{"formula": "COOH adsorbed on Ru(0001) precovered with 5.9 O per nm²", "case": "1.02 nm² cell", "xc": "optB88-vdW//rev-vdW-DF2", "remark": "the same calculation in rev-vdW-DF2 missed its lab check on clean surfaces", "formation energy (against H2O(g), CH4(g) and H2(g)) [eV]": 1.16, "change in adsorption energy from the clean surface (positive if weaker) [eV]": 0.20}
{"formula": "CH3CH2CH2CH on Al/Cu-terminated η2-CuAl(001) (axis setting b < c < a)", "xc": "r2SCAN+rVV10//rev-vdW-DF2", "remark": "the same calculation in rev-vdW-DF2 missed its lab check", "formation energy (against CH4(g) and H2(g)) [eV]": 2.97}
{"formula": "N_O point defect close to the interface of amorphous Al2O3 on amorphous In3GaZn2O8", "case": "0.1 Å into the amorphous In3GaZn2O8 from interface 1, at a site bonded to 1 Al + 1 Ga + 1 In, Fermi level at the VBM of amorphous In3GaZn2O8, against N2 molecules and O2 molecules", "xc": "HISS", "remark": "one site in one model; not checked against measurements", "formation energy (charge 0) [eV]": 4.97, "formation energy (charge -1) [eV]": 7.29}
{"formula": "interstitial H near the interfaces of SiO2 on 4H-SiC(0001) and (000-1)", "case": "4.1 Å into the amorphous SiO2 from interface 2, the C face, (000-1), of 4H-SiC against SiO2, bonded to 1 O at charge +1, bonded to 1 Si at charge -1, Fermi level at the VBM of 4H-SiC, against H2 molecules", "xc": "r2SCAN", "remark": "one site in one model; its depth differs with its charge; not checked against measurements", "formation energy (charge +1) [eV]": -0.96}